1. Mo(C₂H₅) on Mo(110): optB88-vdW//rev-vdW-DF2 (remark: the same calculation in rev-vdW-DF2 missed its lab check) formation energy E_f with respect to solid molybdenum and gaseous CH₄ and H₂ 1.83 eV
2. substitutional F at the O site in a-InGaZnO with In:Ga:Zn = 2:1:1, at an O site originally bonded to In at 2.10 Å, In at 2.17 Å, In at 2.19 Å, In at 2.38 Å, Fermi level at the conduction band minimum, against ½F2 and ½O2: HISS (remark: a learned potential made the glass; not checked against measurements; one site in one model; the ion has left its site, so it's more like an interstitial near a neutral vacancy) defect formation energy, q = -1 0.62 eV
3. V_O filled by one H in low-density amorphous InGaZnO₄ (mass density 5.24 g/cm³), mean over sites, Fermi level at the conduction band minimum, against ½O2 and ½H2: r2SCAN (remark: a learned potential made the glass; not checked against measurements) defect formation energy, q = +1 3.18 eV
4. hydrogen interstitial near the interface between monoclinic HfO₂(001) and amorphous SiO₂, 4.7 Å into the monoclinic HfO2 from interface 1, bonded to 1 O at charge +1, bonded to 3 Hf at charge -1, Fermi level at the VBM of monoclinic HfO2, against H2 molecules: HISS (remark: one site in one model; not checked against measurements) formation energy (q = +1) -3.26 eV, formation energy (q = -1) 6.14 eV
5. SiFI₂* on Si-terminated C54-TiSi₂(111): RPBE//rev-vdW-DF2 (remark: the same calculation in rev-vdW-DF2 missed its lab check) ΔE_form (ref. HF(g), SiH₄(g), HI(g), H₂(g)) -2.51 eV
6. interstitial H atom in the vicinity of the a-Al₂O₃/a-SiO₂ interface, 3.6 Å into the amorphous SiO2 from interface 2, bonded to 1 O at charge +1, bonded to 1 Si at charge -1, Fermi level at the VBM of amorphous Al2O3, against H2 molecules: HSE06 (remark: one site in one model; not checked against measurements) formation energy (q = +1) -2.66 eV, formation energy (q = -1) 5.54 eV
7. [Rh(cyclo-CCHCHCHCH)(CH₂CHCHCH₂)] adsorbed on the (211) surface of rhodium: rev-vdW-DF2 (remark: this method missed its lab check) formation energy E_f with respect to solid rhodium and gaseous CH₄ and H₂ 6.63 eV
8. interstitial fluorine in amorphous indium zinc oxide (In:Zn = 2:1), at a site where it rests at charge -1 as a fluoride ion, with F bonded to In at 2.17 Å, In at 2.24 Å, Fermi level at the conduction band minimum, against ½F2: HSE06 (remark: a learned potential made the glass; not checked against measurements; one site in one model) defect formation energy, q = -1 -2.37 eV
9. Ge vacancy near the interface of coherently strained Si₀.₅Ge₀.₅ on a Si(001) substrate, 3.5 Å into the Si0.5Ge0.5 from interface 1, at a site bonded to 2 Ge + 2 Si, Fermi level at the VBM of Si0.5Ge0.5, against Ge: HSE06 (remark: one site in one model; not checked against measurements) formation energy (q = -1) 3.54 eV, formation energy (q = -2) 3.96 eV
10. MoO(OH)Br₂ bound to the silicon-terminated (101̄1) face of hexagonal-phase MoSi₂: r2SCAN+rVV10//rev-vdW-DF2 (remark: the same calculation in rev-vdW-DF2 missed its lab check) formation energy w.r.t. Mo(s) + HBr(g) + H₂O(g) + H₂(g) -4.14 eV
11. RuF(ads) on NH-precovered Ru(0001) with a NH areal density of 9.8 × 10^14 cm⁻², 1.02 nm² cell: RPBE//rev-vdW-DF2 (remark: the same calculation in rev-vdW-DF2 missed its lab check on clean surfaces) formation energy E_f with respect to solid ruthenium and gaseous HF and H₂ 1.39 eV, change in adsorption energy relative to the clean surface (positive = weaker binding) 1.13 eV
12. Pt(CH3)(CO) adsorbed on Si-terminated PtSi(011) (axes b < a < c): rev-vdW-DF2 (remark: this method missed its lab check; a pose with a barely broken bond is lower; some starts fell apart, so it may be short-lived) formation energy w.r.t. Pt(s) + CH₄(g) + H₂O(g) + H₂(g) 1.84 eV
13. SiF2N(CH3)2 adsorbed on Si-terminated NbSi2(10-12): optB88-vdW//rev-vdW-DF2 (remark: the same calculation in rev-vdW-DF2 missed its lab check) ΔE_f (references: CH₄(g), NH₃(g), SiH₄(g), HF(g), H₂(g)) -2.83 eV
14. Ir(acac)(CO)* on the Ir(111) surface, acac: acetylacetonate: RPBE//rev-vdW-DF2 (remark: the same calculation in rev-vdW-DF2 missed its lab check) formation energy w.r.t. Ir(s) + CH₄(g) + H₂O(g) + H₂(g) 8.16 eV
15. V_N near the Si₃N₄/Si(001) interface, 2.3 Å into the amorphous Si3N4 from interface 2, at a site bonded to 3 Si, Fermi level at the VBM of Si, against N2 molecules: HISS (remark: one site in one model; includes a wider rearrangement of the stack; probably a metastable form; not checked against measurements) formation energy (q = -1) 5.15 eV
16. Al(Me-amd)(CH3) adsorbed on Al-terminated RuAl(100), Me-amd: N,N'-dimethylacetamidinate: RPBE//rev-vdW-DF2 (remark: the same calculation in rev-vdW-DF2 missed its lab check) formation energy w.r.t. Al(s) + CH₄(g) + NH₃(g) + H₂(g) 5.09 eV